Simulation summary

## Sc₆Cu₇Zn₁₆ (Fm3̄m)
r2SCAN results
interband ε2 (0.5 eV): 116
interband ε2 (0.75 eV): 87
interband ε2 (1 eV): 73
interband ε2 (1.25 eV): 37
interband ε2 (1.5 eV): 21
interband ε2 (2 eV): 16

## Pd₈Ga₂Te (C2/m)
r2SCAN results
interband ε2 (0.5 eV): 68
interband ε2 (0.75 eV): 41
interband ε2 (1 eV): 30
interband ε2 (1.25 eV): 24
interband ε2 (1.5 eV): 22
interband ε2 (2 eV): 17

## Pd₃B (P6₃22)
r2SCAN results
interband ε2 (3 eV): 9.6
interband ε2 (5 eV): 6.7

## HfZrCO (R3m)
r2SCAN results
interband ε2 (3 eV): 4.9
interband ε2 (5 eV): 5.1

## Pt₂MnIn (I4/mmm)
r2SCAN results
interband ε2 (3 eV): 14
interband ε2 (5 eV): 7.8

## Nb₂MoIr (P4/mmm)
r2SCAN results
interband ε2 (0.5 eV): 72
interband ε2 (0.75 eV): 60
interband ε2 (1 eV): 48
interband ε2 (1.25 eV): 48
interband ε2 (1.5 eV): 53
interband ε2 (2 eV): 35

## GdAl2Si2 (P-3m1)
r2SCAN results
interband ε2 (3 eV): 17
interband ε2 (5 eV): 12

## Y₂HfP₃ (I4/mmm)
r2SCAN results
interband ε2 (0.5 eV): 4.6
interband ε2 (0.75 eV): 3.1
interband ε2 (1 eV): 2.4
interband ε2 (1.25 eV): 4.6
interband ε2 (1.5 eV): 6.1
interband ε2 (2 eV): 7.4